DFT results

Calculations on an O atom (bonded to 1 Ga and 2 Zn; 3.72 Å from the defect) at interstitial H (charge +1; as a hydroxyl; nearest metals Zn at 2.5 Å, Zn at 2.5 Å, Zn at 2.5 Å, Ga at 3.2 Å and Ga at 3.2 Å) in amorphous In-Ga-Zn oxide (In:Ga:Zn = 1:2:1) with r2SCAN (remark: not checked against measurements; a learned potential made the glass; without the cell's charged background, about 0.2 eV higher per unit of positive charge; with the core hole its sign may differ) yield an O 1s XPS binding energy shift (initial-state approximation) referenced to the mean of all O sites in the defect-free film of -0.60 eV and an initial-state oxygen 1s core-electron binding energy minus that of the same atom without the defect of 0.04 eV.
Calculations on orthorhombic RhLaGe2 (space group Cmcm) (r2SCAN structure, axes c < a < b) with r2SCAN yield a resistivity–mean free path product for transport along a, constant-λ approximation of 12.4 ×10⁻¹⁶ Ω m², a ρ₀λ product along b (constant mean free path approximation) of 43.3 ×10⁻¹⁶ Ω m², a ρ₀λ product along c (constant mean free path approximation) of 10.2 ×10⁻¹⁶ Ω m² and a ρλ product (constant mean free path, from the direction-averaged conductivity) of 14.9 ×10⁻¹⁶ Ω m².
Calculations on the gas-phase transition state leading from Co(CO)2(NO) and H2O to the oxidative-addition product CoH(OH)(CO)2(NO) (singlet path) with ωB97X-D3(BJ) (remark: spin-contaminated) yield a distance between the O and H atoms of the bond being broken of 1.68 angstrom, a Mayer bond order for the O-H bond being cleaved of 0.20, a r_Co–O (forming bond) of 1.96 angstrom, a Mayer bond order of the forming Co-O bond of 0.72, a r_Co–H (forming bond) of 1.45 angstrom and a Mayer bond order of the forming Co-H bond of 0.67.
With a collision-limit estimate on r2SCAN-D4//PBE0-D3(BJ) with Lindemann falloff, we obtain for the gas-phase reaction RuO3 → RuO2 + O (remark: not checked against measurements; the program warned about an electronic state; the products need a change of spin) a decadic logarithm of the maximum rate coefficient in s⁻¹ at 300 °C in 100 Pa of N2 of -30.2.
Calculations on the reaction As (second layer) + Ge (top layer) → As (top layer) + Ge (second layer) (direct exchange between the top two layers; the two bonded atoms swap places directly, with no adatom or vacancy to help) on clean Si(001)-2×1, with its top layer of Ge (2.36 nm² cell) with transition-state theory on HSE06-D3(BJ)//r2SCAN+rVV10 (remark: not checked against measurements; its electronic state is in doubt) yield a log10 of the rate coefficient for crossing the barrier, in s⁻¹, at 400 °C of 0.7, a log10 of the rate coefficient for crossing the barrier, in s⁻¹, at 600 °C of 3.6, a log10 of the rate coefficient for crossing the barrier, in s⁻¹, at 800 °C of 5.4 and a log10 of the rate coefficient for crossing the barrier, in s⁻¹, at 1000 °C of 6.6.
Calculations on the gas-phase dissociative electron attachment e⁻ + Ta(CF3)F4 → Ta(CF3)F3⁻ + F with r2SCAN-D4//ωB97X-D3(BJ) (remark: not checked against measurements) yield an E_th (thermochemical, 0 K) of 4.44 eV.
With DD-r2SCAN, we obtain for a silicon vacancy defect in alpha-quartz SiO2 (space group P3_221) (net spin 1 μB at charge -1 and 0 μB at charge -2, in a metastable form at charge -1) (remark: one charge is never the lowest (negative U); such values missed their lab check) a reorganisation energy λ for q = -1, starting at the q = -2 equilibrium geometry of 1.43 eV, a S_HR in charge state -1, from the geometry of charge state -2 of 30, a 1D effective phonon energy ħΩ, charge -1, -1/-2 CCD of 40 meV, a reorganisation energy λ for q = -2, starting at the q = -1 equilibrium geometry of 1.47 eV, a S_HR in charge state -2, from the geometry of charge state -1 of 29 and a 1D effective phonon energy ħΩ, charge -2, -1/-2 CCD of 43 meV.
With PBEsol, we obtain for Mg at the bcc Mo Σ5 (310)[001] symmetric tilt GB (one solute atom per 0.78 nm²) (remark: the same calculation in r2SCAN missed its lab check) a ΔE_seg for the most stable segregation site, bulk Mo substitutional reference (negative = attractive) of -0.19 eV.